First-principles data

crystal & case & theory & γ$_{surf}$ [J m⁻²] \\
\hline
CsCl-type iron monoaluminide(1 1 0) surface & 4.0 Å thick film & PBEsol & 2.08 \\